Computed values

PBE+D3(BJ) gives SiO<sub>2</sub> (I4<sub>1</sub>/amd) (at p = 8 GPa) a ΔH relative to Ibam of -404.8 meV atom⁻¹.